Within DFT (LDA), the (1 1 0) Al1 Co1 Hf1 Ir1 surface [F-43m] (6.5 Å thick film) is found to have a net moment of 0.00 μB per atom.

The neutral V_O defect (site 3 of 4) in Cu2 Mg1 O8 P2 [C2] (supercell size: 52 atoms, reference: pure elements) was studied in DFT-r2SCAN, where its defect formation energy equals 3.77 eV.

Hf1 Nb11 [Cmmm] was studied in AM05, where its density of states within about 0.4 eV of the Fermi level equals 1.422 states/eV per atom.

Within DFT-HSE06, the (0 1 0) Ag2 Ba1 S4 V1 surface [I222] (7.0 Å thick film) (remark: doubtful: it includes the strain energy of another functional's geometry) is found to have a surface energy of 0.13 J/m².

the (1 1 0) Ni4 Rh1 surface [I4/m] (4.0 Å thick film) was studied in DFT-HSE06 (remark: doubtful: the cells may be in different spin or electronic states, so their differences needn't come from the stated change), where its density of states within about 0.2 eV of the Fermi level equals 0.187 states/eV per atom, its spin polarisation near the Fermi level equals 66.85 % and its largest spin moment on one atom equals 1.187 μB.

Within DFT-PBEsol, Bi1 Ce1 O1 S2 [P4/nmm] is found to have a spin polarisation near the Fermi level of 84.38 % and a largest spin moment on one atom of 0.659 μB.

Dy2O2S (dysprosium oxysulfide) [P-3m1] was studied in DFT-HSE06 (remark: doubtful), where its computed band gap equals 3.62 eV.

the (0 0 1) Cl6 Pb2 Pd1 surface [P2_1/c] (16.1 Å thick film) was studied in BEEF-vdW, where its electron affinity equals 5.02 eV.

Within DFT-PBEsol, Au2 Ca1 Ge1 S4 [I222] is found to have a hole mass (harmonic mean over directions) of 0.513 m_e.

A neutral Ti vacancy in TiTaSi4 [F222] (36-atom cell) was studied in DFT-r2SCAN, where its mean outward shift of the defect site's first shell of neighbours equals -0.029 Å and its largest shift of a host atom equals 0.145 Å.

Ir1 Na1 S2 [P-3m1] was studied in SCAN, where its computed band gap equals 1.49 eV.

Within LDA+SOC, HfIrGa5 [P4/mmm] is found to have a density of states within about 0.4 eV of the Fermi level of 0.377 states/eV per atom.